When Au on the Mg site in intermetallic Mg₂Y₃Al (space group P-3m1, trigonal) (1 in 12) is calculated with r2SCAN, the density of states within about 0.4 eV of the Fermi level is 0.765 states/eV per atom.
We ran HSE06 on the neutral Mo vacancy (next to 6 S) in ordered MoVS₂.₅Te₁.₅ (space group P3m1, trigonal) (36-atom cell) and found that its density of states within about 0.4 eV of the Fermi level is 0.242 states/eV per atom, its spin polarisation near the Fermi level is 12.64 %, its net spin moment of the cell is 6.263 μB and its largest spin moment on one atom is 1.266 μB.
When scandium silicide (Sc₅Si₃) (space group P6₃/mcm, hexagonal) is calculated with PBEsol, the density of states within about 0.4 eV of the Fermi level is 0.696 states/eV per atom.
We ran HSE06 on TiMo₃S₅Se₃ (space group Cm, monoclinic) and found that its density of states within about 0.4 eV of the Fermi level is 0.179 states/eV per atom.
We ran HSE06 on intermetallic LuAuAl (space group P31m, trigonal) and found that its density of states within about 0.4 eV of the Fermi level is 0.395 states/eV per atom.
We ran HSE03 on Ni on the Li site in intermetallic Li₂MgIn (space group Fm-3m, cubic) (1 in 16) and found that its density of states within about 0.4 eV of the Fermi level is 0.276 states/eV per atom.
When Sc on the Ba site in EuGe2-type BaSi₂ (11.1% Sc) is calculated with r2SCAN, the density of states within about 0.4 eV of the Fermi level is 0.273 states/eV per atom.
We ran HSE06 on vanadium nickel phosphide (VNiP) (space group P-62m, hexagonal) and found that its density of states within about 0.4 eV of the Fermi level is 0.466 states/eV per atom.
We ran HSE06 on ZrNiCuAl (space group P-3m1) and found that its density of states within about 0.4 eV of the Fermi level is 0.392 states/eV per atom.
We ran AM05 on neutral interstitial Na in MgZn2-type KNa₂ (36-atom cell) and found that its density of states within about 0.4 eV of the Fermi level is 0.583 states/eV per atom.
We ran PBEsol on neutral P on the Se site (site 1 of 2) in La₆AsP₂Se₃ (space group C2/m, monoclinic) (36-atom cell) and found that its density of states within about 0.4 eV of the Fermi level is 0.367 states/eV per atom.
We ran r2SCAN on Sr on the U site in uranium silicide (USi₃) (space group Pm-3m, cubic) (1 in 8) and found that its density of states within about 0.4 eV of the Fermi level is 0.728 states/eV per atom.
When Pb substituting for Ga in CaYRhGa (space group Amm2) (25% Pb) is calculated with TASK, the density of states within about 0.4 eV of the Fermi level is 0.626 states/eV per atom.
When intermetallic W₂Rh₃Co₃ (space group P-6m2, hexagonal) is calculated with r2SCAN, the density of states within about 0.4 eV of the Fermi level is 0.590 states/eV per atom, the spin polarisation near the Fermi level is -3.06 % and the largest spin moment on one atom is 1.357 μB.
We ran HISS on a neutral Pt vacancy in PtNiCuAl3 (space group P3m1) (36-atom cell) and found that its density of states within about 0.4 eV of the Fermi level is 0.190 states/eV per atom.
When Ge on the Al site in copper zinc aluminum selenide (Cu₂ZnAlSe₄) (space group I-42m, tetragonal) (1 in 4) is calculated with HSE06, the density of states within about 0.4 eV of the Fermi level is 0.380 states/eV per atom.